First-principles data

Calculations on the reaction Ru(PhEt)(Et-chd) → Ru(PhEt)* + Et-chd* (Ru(PhEt)(Et-chd) = (1-ethyl-1,4-cyclohexadiene)(ethylbenzene)ruthenium) at a full inhibitor layer of acetylacetone (enol) (bound by Hacac → C5H7O2* + ½ H2; 2.7 per nm²), less one molecule per cell, on clean (111) surface of copper (in-plane cell area 1.48 nm²) with rev-vdW-DF2//r2SCAN+rVV10 (remark: not checked against measurements; from a constrained structure, not a true saddle; the inhibitors move aside, over an unknown barrier; the top may be a constrained point on the way into the layer) yield a transition-state energy (relative to the separated reactants) of 0.46 eV and a shift of the transition-state energy by the inhibitor (inhibited less uninhibited surface, each at its best site) of 0.25 eV.
Calculations on the reaction [C6H6N]* + WOCl4 → Cl* + [C6H6N]WOCl3 at a full inhibitor layer of aniline (bound by aniline + OH* → C6H6N* + H2O; 4.5 per nm²), less one molecule per cell, on amorphous Al2O3 with 7.2 OH/nm² (in-plane cell area 1.11 nm²) with optB88-vdW//r2SCAN+rVV10 (remark: not checked against measurements; from a constrained structure, not a true saddle; one patch of a glass that a learned potential made; the slab has a lower form) yield a transition-state energy (relative to the separated reactants) of 0.11 eV and an activation barrier (from the adsorbed state) of 1.02 eV.
Calculations on the reaction MoCl5 → MoCl4* + Cl* at a full inhibitor layer of phenylphosphonic acid (bound by PhPO3H2 → PC6H6O3* + ½ H2; 4.5 per nm²) on clean TiN(100) surface (in-plane cell area 1.78 nm²) with optB88-vdW//r2SCAN+rVV10 (remark: not checked against measurements; the top may be a constrained point on the way into the layer) yield a transition-state energy (relative to the separated reactants) of -0.04 eV and a shift of the transition-state energy by the inhibitor (inhibited less uninhibited surface, each at its best site) of 5.03 eV.
With optB88-vdW//r2SCAN+rVV10, we obtain for the reaction HfCl4 → HfCl3* + Cl* at a full inhibitor layer of butanethiol (bound by BuSH + OH* → C4H9S* + H2O; 5.2 per nm²) on amorphous InGaZnO4 with 6.9 OH/nm² (in-plane cell area 1.16 nm²) (remark: not checked against measurements; a surface atom is drawn up, over an unknown barrier; one patch of a glass that a learned potential made; the slab has a lower form; the top may be a constrained point on the way into the layer) a transition-state energy (relative to the separated reactants) of 0.55 eV and a shift of the transition-state energy by the inhibitor (inhibited less uninhibited surface, each at its best site) of 2.25 eV.